crystal  case  theory  remark  enthalpy of mixing from the two-dimensional end members PbBr2 and PbCl2 of the same structure type [meV atom⁻¹]
Pb3Br4Cl2  two-dimensional (2D) nanosheet  PET-OMat-S (machine-learned potential)  doubtful: the cell and its end members may not have kept one structure  0.203
Pb3BrCl5  sheet  PET-OMat-S (machine-learned potential)  doubtful: the cell and its end members may not have kept one structure  0.073